formula & symmetry & system & functional & remark & result \\
\hline
MoFe$_4$ & I4/mmm & (101)-oriented surface, film thickness 8.4 Å & TASK & doubtful & DOS within ~0.2 eV of E$_F$ 0.682 states/eV per atom; degree of spin polarisation around E$_F$ -16.84 %; maximum atom-resolved spin moment 3.238 Bohr magnetons \\
Co3CuAl4 & P2/m & (110) surface, 11.5 Å film & r2SCAN meta-GGA & - & DOS within ~0.2 eV of E$_F$ 0.541 states/eV per atom \\
YTi$_2$Ga$_2$ & I4/mmm & (100)-oriented surface, film thickness 8.0 Å & SCAN+rVV10 & - & DOS within ~0.2 eV of E$_F$ 0.753 states/eV per atom; degree of spin polarisation around E$_F$ 24.13 %; maximum atom-resolved spin moment 1.252 Bohr magnetons \\
Sc$_3$Rh$_2$Pt & P4/mmm & - & r2SCAN meta-GGA & doubtful & DOS within ~0.2 eV of E$_F$ 0.422 states/eV per atom \\
Mg4La2PtAg & Amm2 & - & r²SCAN+SOC & - & DOS within ~0.2 eV of E$_F$ 0.519 states/eV per atom \\
Y$_5$Ru$_4$Ni & P4/mmm & (101)-oriented surface, film thickness 9.9 Å & MVS & - & DOS within ~0.2 eV of E$_F$ 0.769 states/eV per atom \\
Nb$_2$WMo$_2$S$_{10}$ & Cm & 2D sheet, 2L & OFR2 & - & DOS within ~0.2 eV of E$_F$ 0.357 states/eV per atom \\
CaScBi$_2$ & R$\bar{3}$m & - & HSE06 hybrid DFT & - & DOS within ~0.2 eV of E$_F$ 0.400 states/eV per atom; mean Fermi velocity ⟨v$_F$⟩ 5.535 10⁵ m/s \\